{"formula": "3C-SiC", "case": "point defect Li_Si, charge state -1, 2 unpaired electrons", "xc": "HSE06 (partly with r²SCAN force constants) + T-matrix", "remark": "not checked against measurements; the defect's scattering is probably a little low; a charged defect's resonance can depend on the cell's size; leaves out scattering by the defect's spin or reorientation; rough, as its electronic state depends on the k-points", "lowest resonant phonon-scattering frequency (sharp or broad, from the scattering phase shifts) [THz]": 12}